## the aqueous cleavage of the Si-O bond of Si(OH)2F-OSiH3 (a cluster model of SiO2) by acid hydrolysis with H3O⁺, 6 further explicit waters, etchant at 1 mol/L, associative path
PBE0-D3(BJ)/SMD//B3LYP-D4 results
remark: this method missed its lab check; in ωB97M-V/SMD it lies below a neighboring minimum, so is no barrier from that side; probably too high, as the hydronium must stay beside the bond
ΔG(separated reactants → TS2) at 25 °C (H transfer): 58.9 kJ/mol
ΔG(separated reactants → TS3) at 25 °C with 2 H transfers in TS3: 62.4 kJ/mol

## H2NCH2CH2NH2-assisted aqueous reaction SiF₃-N(SiH₃)₂ + H2O (Si–N cleavage, silicon nitride cluster model), microsolvated by 3 extra waters, 1 mol/L etchant, associative route
LC-ωPBE-D3(BJ)/SMD//B3LYP-D4 results
remark: this method missed its lab check; in ωB97M-V/SMD it lies below a neighboring minimum, so is no barrier from that side
G_rel of the 2nd TS (2 H transfers, T = 25 °C, zero at isolated reactants): -5.1 kJ/mol

## the aqueous cleavage of the Si-O bond of Si(OH)3-OAs(OH)2 (a cluster model of arsenic-doped oxide) by H3PO4, 3 further explicit waters, etchant at 1 mol/L, associative path
LC-ωPBE-D3(BJ)/SMD//B3LYP-D4 results
remark: this method missed its lab check; in ωB97M-V/SMD it lies below a neighboring minimum, so is no barrier from that side
ΔG(separated reactants → TS2) at 25 °C (H transfer): 54.2 kJ/mol

## the aqueous cleavage of the Si-N bond of Si(OH)3-NH2 (a cluster model of silicon nitride) by acid hydrolysis with H3O⁺, 4 further explicit waters, etchant at 1 mol/L, associative path
ωB97M-V/SMD//B3LYP-D4 results
remark: this method missed its lab check; in ωB97M-V/SMD it lies below a neighboring minimum, so is no barrier from that side
ΔG(separated reactants → TS2) at 25 °C (H transfer): -12.3 kJ/mol

## the aqueous cleavage of the Si-O bond of Si(OH)3-OH by HF with acetic acid, 3 further explicit waters, etchant at 1 mol/L, its parts already together, associative path
PBE0-D3(BJ)/SMD//B3LYP-D4 results
remark: this method missed its lab check; in ωB97M-V/SMD it lies below a neighboring minimum, so is no barrier from that side
ΔG(separated reactants → TS2) at 25 °C (H transfer): 26.4 kJ/mol

## aqueous cleavage of the Si-Sb bond of SiH2(OH)-SbH2 (a cluster model of antimony-doped silicon) by OH⁻, microsolvated by 3 extra waters, 1 mol/L etchant, associative route
ωB97M-V/SMD//B3LYP-D4 results
remark: this method missed its lab check; in ωB97M-V/SMD it lies below a neighboring minimum, so is no barrier from that side
ΔG_TS2 relative to the free reactants (Si-Sb breaking, T = 25 °C): -4.8 kJ/mol

## Si-O cleavage by aqueous acetic acid in a Si(OSiH₃)(OH)₂-OSiH₃ cluster representing SiO₂, microsolvated by 3 extra waters, 1 mol/L etchant, associative route
ωB97M-V/C-PCM//B3LYP-D4 results
remark: this method missed its lab check; in ωB97M-V/SMD it lies below a neighboring minimum, so is no barrier from that side
ΔG(separated reactants → TS2) at 25 °C (H transfer): 77.1 kJ/mol

## the aqueous cleavage of the Zr-N bond of Zr(OH)3-NHZr(OH)3 (a cluster model of the oxidised surface of a nitride of Zr) by HF, 3 further explicit waters, etchant at 1 mol/L, a path on which the metal first binds the new group
PBE0-D3(BJ)/SMD//B3LYP-D4 results
remark: this method missed its lab check; no saddle was found, so a constrained structure stands in for it; includes the metal's uptake of water; the metal may hold too few waters; forms with a further bridge, which can be much lower, were left out
ΔG_TS2 relative to the free reactants (Zr-N breaking, T = 25 °C): -107.1 kJ/mol

## aqueous cleavage of the Si-N bond of Si(NH2)2(OH)-NHSiH3 (a cluster model of silicon nitride) by HO2⁻ (keeping its O-O bond), microsolvated by 3 extra waters, 1 mol/L etchant, associative route
ωB97M-V/C-PCM//B3LYP-D4 results
remark: this method missed its lab check; in ωB97M-V/SMD it lies below a neighboring minimum, so is no barrier from that side
ΔG(separated reactants → TS2) at 25 °C (H transfer): 38.7 kJ/mol

## the aqueous cleavage of the Si-N bond of Si(NHSiH3)2(NH2)-NH2 (a cluster model of silicon nitride) by F⁻, 3 further explicit waters, etchant at 1 mol/L, associative path
LC-ωPBE-D3(BJ)/SMD//B3LYP-D4 results
remark: this method missed its lab check; in ωB97M-V/SMD it lies below a neighboring minimum, so is no barrier from that side
ΔG(separated reactants → TS2) at 25 °C (H transfer): 47.8 kJ/mol

## HF₂⁻-induced Si–N bond scission at the Si(NH₂)₂-NH unit of the silicon nitride model ring Si(NH₂)₂NH(SiH₂NH) in water, microsolvated by 3 extra waters, 1 mol/L etchant, associative route
LC-ωPBE-D3(BJ)/SMD//B3LYP-D4 results
remark: this method missed its lab check; in ωB97M-V/SMD it lies below a neighboring minimum, so is no barrier from that side
ΔG_TS2 relative to the free reactants (Si-N breaking, T = 25 °C): -40.6 kJ/mol

## acid hydrolysis of the Al–Sb bond in the AlSb cluster model Al(OH)₂(H₂O)-SbH₂ by aqueous H₃O⁺, 3 additional explicit water molecules, 1 M etchant, hydrolysis
ωB97M-V/SMD//B3LYP-D4 results
remark: this method missed its lab check; in ωB97M-V/SMD it lies below a neighboring minimum, so is no barrier from that side; includes the metal's uptake of water; the metal may hold too few waters
ΔG(separated reactants → TS2) at 25 °C (H transfer): 7.6 kJ/mol

## Ge–Cl bond cleavage in Ge(OH)₃-Cl via acid hydrolysis with H₃O⁺ in water, microsolvated by 3 extra waters, 1 mol/L etchant, associative route
ωB97M-V/C-PCM//B3LYP-D4 results
remark: this method missed its lab check; in ωB97M-V/SMD it lies below a neighboring minimum, so is no barrier from that side; probably too high, as the hydronium must stay beside the bond
G_rel of the 2nd TS (2 H transfers, T = 25 °C, zero at isolated reactants): 80.6 kJ/mol

## wet-etch step in which H₃PO₄ in water breaks the Si-O bond of the SiO₂ cluster model Si(OH)F₂-OSiH₃, microsolvated by 3 extra waters, 1 mol/L etchant, associative route
ωB97M-V/C-PCM//B3LYP-D4 results
remark: this method missed its lab check; in ωB97M-V/SMD it lies below a neighboring minimum, so is no barrier from that side
ΔG(separated reactants → TS2) at 25 °C (H transfer): 48.1 kJ/mol

## aqueous cleavage of the Si-N bond of Si(OH)3-N(SiH3)2 (a cluster model of silicon nitride) by HO2⁻ (keeping its O-O bond), microsolvated by 3 extra waters, 1 mol/L etchant, associative route
PBE0-D3(BJ)/SMD//B3LYP-D4 results
remark: this method missed its lab check; in ωB97M-V/SMD it lies below a neighboring minimum, so is no barrier from that side
ΔG(separated reactants → TS2) at 25 °C (H transfer): 44.4 kJ/mol
Gibbs energy ΔG of the Si–N bond-breaking transition state TS3 at 25 °C referenced to infinitely separated reactants: 54.8 kJ/mol

## breaking of the boron–oxygen bond of B(OH)₂–OSi(OH)₃, a molecular model of borosilicate glass, by HF together with the H₃O⁺ ion in water, 1 M pre-complexed etchant, +3 explicit H2O, associative route
DLPNO-CCSD(T)/CBS//B3LYP-D4 plus ωB97M-V/SMD solvation results
remark: this method missed its lab check; in ωB97M-V/SMD it lies below a neighboring minimum, so is no barrier from that side
ΔG(separated reactants → TS2) at 25 °C (H transfer): 14.8 kJ/mol